| crystal | symmetry | case | method | remark | magnetic moment [μB/atom] |
|---|---|---|---|---|---|
| orthorhombic Ce<sub>2</sub>Al<sub>2</sub>GeSi | Imm2, no. 44 | +2% strain applied along the [001] axis | PBE | - | 0.31 |
| LiScFe2O4 | P4/mmm | - | r2SCAN | - | 0.84 |
| TiVO4 | Pmn21 | +1.5% biaxial strain in the (001) plane, other dimensions held | PBEsol | - | 0.17 |
| Nb4MnC2S4 | P2/m | +3% uniaxial strain along [100] | WC | - | 0.18 |
| tetragonal Mn<sub>2</sub>FeNi | P4/mmm, no. 123 | (100) in-plane biaxial strain of -0.75% | PBEsol | - | 1.84 |
| rhombohedral PdCo<sub>3</sub> | R-3m, no. 166 | - | PBEsol | - | 1.36 |
| monoclinic CaTiCd4Sb4 | P2/m | - | PBEsol | - | 0.18 |
| RbLiVO3 | Cmcm | - | r2SCAN | - | 0.17 |
| orthorhombic ZrVPt<sub>2</sub>Si<sub>2</sub> | Pmn2<sub>1</sub>, no. 31 | ferromagnetically ordered | LAK | - | 0.18 |
| orthorhombic CdMnGeO<sub>4</sub> | Imma, no. 74 | (001) in-plane biaxial strain of +2.4% | PBEsol | - | 0.00 |
| cubic elpasolite Rb<sub>2</sub>KCrF<sub>6</sub> | - | - | PBE+U | - | 0.30 |
| orthorhombic ScMnCo | Amm2, no. 38 | - | PBE | doubtful | 0.26 |